Computed values

| Crystal | Case | Functional | Remark | Result |
|---|---|---|---|---|
| bare Rh(111) | As atom (bonded to 3 Rh of the surface) of reacted AsH3 (split into As (on Rh) and 3 × H (on Rh)), coverage 1.01 per nm² | r²SCAN ΔSCF on r²SCAN+rVV10 geometries | not checked against measurements; other products may be lower | shift in As 3d5/2 core ionisation energy (binding energy plus adsorbate-free surface work function) relative to arsenic attached to 3 H in AsH3 gas -3.35 eV; initial-state (IS) shift of the As 3d5/2 core-electron binding energy from that of As attached to 3 H in gaseous AsH3, corrected by adding the adsorbate-free surface's work function 0.99 eV; As 3d5/2 binding-energy shift due to final-state effects, relative to arsenic bonded to 3 hydrogen atoms in gaseous AsH3, after adding the work function of the surface without adsorbates -4.34 eV |
| GaAs(110) (clean surface) | surface As atom (bonded to 3 Ga, and to In of the adsorbate; 0.2 Å below the adsorbate-free surface's top heavy atom) beside reacted InMe3 (split into C2H6In (on As) and CH3 (on Ga)), surface concentration Γ = 0.74 nm⁻² | HSE06 ΔSCF on r²SCAN+rVV10 geometries | its lab check passed, but had no case like this; other products may be lower | ΔEB(As 3d5/2) relative to the substrate line 0.10 eV |
| adsorbate-free Ru(0001) | As atom (bonded to 3 Ru of the surface) of reacted AsH3 (split into As (on Ru) and 3 × H (on Ru)), surface concentration Γ = 0.99 nm⁻² | RPBE ΔSCF on r²SCAN+rVV10 geometries | not checked against measurements; other products may be lower | shift in As 3d5/2 core ionisation energy (binding energy plus adsorbate-free surface work function) relative to arsenic attached to 3 H in AsH3 gas -3.73 eV |